DFT results

Formula & Space group & Case & Theory & Result \\
\hline
AlLiRb$_2$F$_6$ & P$\bar{3}$m1 & (11$\bar{2}$0) facet, d$_{slab}$ = 11.7 Å & r²SCAN+SOC & EA 1.00 eV \\
RhKTe$_2$ & R3m & - & SevenNet-l3i5 (machine-learned potential) & min. optical phonon freq. at Γ (imag. as negative) 79.42 cm⁻¹ \\